| formula | case | functional | remark | surface work function in the presence of the adsorbate [eV] |
|---|---|---|---|---|
| bare Ru(0001) slab | intact adsorbed CoCp2, coverage = 0.99/nm2 | r2SCAN on r2SCAN+rVV10 geometries | may be in another magnetic state | 3.32 |
| bare Ta(110) slab | reacted GaEt3 (split into C2H5Ga (on Ta), C2H5 (on Ta), C2H4 (on Ta) and H (on Ta)), coverage = 0.81/nm2 | r2SCAN on r2SCAN+rVV10 geometries | other products may be lower | 3.81 |